Eu2OSe (R-3m) was studied in SevenNet-0 (machine-learned potential) (remark: without LO-TO splitting), where its top zone-centre optical mode equals 221 cm⁻¹. Within r2SCAN+rVV10, LiNaO6Ta2 (Pmm2) is found to have an electron effective mass of 0.49 m0. Within LAK, MgLa2O4 (I4/mmm) (+1.6% biaxial strain in the (001) plane, other dimensions held) (remark: doubtful) is found to have an orientationally averaged effective hole mass (harmonic average) of 2.032 m0. Within PBE, AlInPSb (Pmm2) (at 0.5 GPa) is found to have a calculated energy gap of 0.00 eV. Within r2SCAN, a nanosheet of PS3Ti (remark: doubtful) is found to have a magnetic moment per atom of 0.20 μ_B/atom. Within LDA, ScInAlN3 (P3m1) (-3% uniaxial strain along [1-100]) is found to have an E_strained − E_unstrained of 11.42 meV per atom and a uniaxial normal stress (compression negative) of -11.72 GPa. Within LDA, Al3As2Ga3N4 (P3m1) is found to have an electronic DOS in a window of about ±0.4 eV centered on the Fermi energy of 0.138 states/eV per atom. Within r2SCAN, HfO4Sn (P4/mmm) (on the lattice of HfTiO4) is found to have an orientationally averaged effective hole mass (harmonic average) of 0.858 m0.